Simulation summary

We ran HSE06 on the neutral point defect V_I (next to 3 Sr) in a sheet of Ca1 I6 Sr2 (45-site supercell) and found that its height difference Δz between the highest and lowest atoms is 3.762 Å, its average outward displacement of the defect's nearest neighbors is -0.038 Å and its largest displacement of a host atom is 0.176 Å.

When the neutral point defect Sn_S (3-fold site) in a sheet of S3 Sn2 (30-site supercell) is calculated with HSE06, the height difference Δz between the highest and lowest atoms is 4.134 Å, the average outward displacement of the defect's nearest neighbors is 0.047 Å and the largest displacement of a host atom is 0.499 Å.

When the neutral point defect Pt_Hf (next to 1 S and 5 Se) in a sheet of Hf2 Pt3 S7 Se3 (30-site supercell) is calculated with PBEsol, the height difference Δz between the highest and lowest atoms is 3.432 Å, the average outward displacement of the defect's nearest neighbors is -0.128 Å and the largest displacement of a host atom is 0.357 Å.

When Ge substituting for Ga (next to 1 In and 3 S) in a sheet of In2Ga2S3Se (12.5% Ge) is calculated with r2SCAN, the height difference Δz between the highest and lowest atoms is 5.002 Å, the mean dopant-site bond length (CN = 4) is 2.505 Å and the ΔA_atom/A_atom is 1.206 %.

We ran HSE06 on the neutral point defect V_H in a sheet of Br1 H3 O1 (35-site supercell) and found that its height difference Δz between the highest and lowest atoms is 1.526 Å, its average outward displacement of the defect's nearest neighbors is -0.530 Å and its largest displacement of a host atom is 0.606 Å.

We ran HSE06+D3 on an isolated sheet of CuC2NH2Br (P-1) (number of layers: 1) and found that its height difference Δz between the highest and lowest atoms is 3.981 Å, its cell parameter a is 3.921 Å and its length of lattice vector b is 8.465 Å.

When the neutral point defect V_Sb in a sheet of In1 Sb1 Se3 (20-site supercell) is calculated with PBEsol, the height difference Δz between the highest and lowest atoms is 6.938 Å, the average outward displacement of the defect's nearest neighbors is -0.215 Å and the largest displacement of a host atom is 1.519 Å.

When the neutral point defect V_N in a sheet of I1 N1 U1 (24-site supercell) is calculated with PBEsol, the height difference Δz between the highest and lowest atoms is 6.155 Å, the average outward displacement of the defect's nearest neighbors is 0.078 Å and the largest displacement of a host atom is 0.096 Å.

When the neutral point defect Sn_Se in a sheet of In1 Se3 Sn1 (30-site supercell) is calculated with r2SCAN, the height difference Δz between the highest and lowest atoms is 4.641 Å, the average outward displacement of the defect's nearest neighbors is 0.197 Å and the largest displacement of a host atom is 0.975 Å.

When an isolated sheet of C3NH5Br (P-1) (number of layers: 1) is calculated with HSE06+D3, the height difference Δz between the highest and lowest atoms is 4.098 Å, the cell parameter a is 5.326 Å and the length of lattice vector b is 8.851 Å.

We ran r2SCAN+rVV10 on an isolated sheet of H3 Hg1 P1 (P2_1/m) (3-layer stack) and found that its height difference Δz between the highest and lowest atoms is 16.57 Å and its average spacing between adjacent layers is 5.596 Å.

We ran r2SCAN on a neutral Pt-on-V antisite in a sheet of PtV2Te6 (27-atom cell) and found that its height difference Δz between the highest and lowest atoms is 3.780 Å, its average outward displacement of the defect's nearest neighbors is -0.029 Å and its largest displacement of a host atom is 0.189 Å.

When a neutral Zr vacancy (site 2 of 2) in a sheet of Zr3TaSe8 (36-atom cell) is calculated with r2SCAN, the height difference Δz between the highest and lowest atoms is 3.310 Å, the average outward displacement of the defect's nearest neighbors is 0.082 Å and the largest displacement of a host atom is 0.170 Å.

When the neutral point defect V_As in a sheet of As1 S1 Si1 (36-site supercell) is calculated with HSE06, the height difference Δz between the highest and lowest atoms is 3.227 Å, the average outward displacement of the defect's nearest neighbors is -0.314 Å and the largest displacement of a host atom is 0.871 Å.

When a slab model of the (001) surface of TlCO2H (thickness ≈ 9 Å, S substituted for the outermost O) is calculated with PBEsol, the height difference Δz between the highest and lowest atoms is 8.521 Å and the nearest-neighbour distance from a substitution site to the rest of the slab is 1.696 Å.

When the neutral point defect V_Nb in a sheet of Ag1 Nb1 S4 Ta1 (28-site supercell) is calculated with r2SCAN, the height difference Δz between the highest and lowest atoms is 10.43 Å, the average outward displacement of the defect's nearest neighbors is 0.004 Å and the largest displacement of a host atom is 0.202 Å.

We ran r2SCAN on the neutral point defect V_Re in a sheet of Re1 S4 Zr1 (36-site supercell) and found that its height difference Δz between the highest and lowest atoms is 3.382 Å, its average outward displacement of the defect's nearest neighbors is 0.177 Å and its largest displacement of a host atom is 0.332 Å.

When the neutral point defect Mo_Ta (site 2 of 2) in a sheet of Mo3 S10 Ta2 (30-site supercell) is calculated with r2SCAN, the height difference Δz between the highest and lowest atoms is 3.110 Å, the average outward displacement of the defect's nearest neighbors is -0.035 Å and the largest displacement of a host atom is 0.044 Å.

We ran PBEsol on the neutral point defect V_Se in a sheet of ordered GeS0.5Se0.5 (32-site supercell) and found that its height difference Δz between the highest and lowest atoms is 2.675 Å, its average outward displacement of the defect's nearest neighbors is -0.395 Å and its largest displacement of a host atom is 0.596 Å.

When the neutral point defect V_Te (6-fold site) in a sheet of Se1 Te2 (48-site supercell) is calculated with HSE06 (remark: doubtful: the cell may not be fully relaxed), the height difference Δz between the highest and lowest atoms is 3.754 Å, the average outward displacement of the defect's nearest neighbors is -0.394 Å and the largest displacement of a host atom is 2.679 Å.

We ran HSE06+D3 on a sheet of NaH2I (P21/m) (3 layers) (remark: doubtful: the cell may not be fully relaxed) and found that its height difference Δz between the highest and lowest atoms is 27.27 Å and its average spacing between adjacent layers is 9.554 Å.

We ran r2SCAN on a neutral As-on-S antisite (next to 1 As and 2 Mn) in a sheet of MnAsS4 (36-atom cell) and found that its height difference Δz between the highest and lowest atoms is 2.873 Å, its average outward displacement of the defect's nearest neighbors is -0.006 Å and its largest displacement of a host atom is 0.114 Å.

When the neutral point defect S_W in a sheet of ordered W0.5Mo0.5S2 (24-site supercell) is calculated with HSE06, the height difference Δz between the highest and lowest atoms is 3.134 Å, the average outward displacement of the defect's nearest neighbors is 0.045 Å and the largest displacement of a host atom is 0.095 Å.

We ran r2SCAN on the neutral point defect V_S (site 1 of 8) in a sheet of Nb2 Pt1 S8 Sn1 (36-site supercell) and found that its height difference Δz between the highest and lowest atoms is 3.374 Å, its average outward displacement of the defect's nearest neighbors is 0.540 Å and its largest displacement of a host atom is 0.744 Å.